At the r2SCAN+rVV10 level, the etch step HBr(g) → Br (on 1 Si) + H (on 1 N) (HBr splitting its H-Br bond, starting over Si and N) on clean (10-10)-oriented β-Si3N4 surface (1.32 nm² slab model) (remark: not checked against measurements; other bonds change too) shows an energy of the same dissociation (from the separated reactants to its lowest product found, which may be bonded otherwise than in the equation) of -4.24 eV.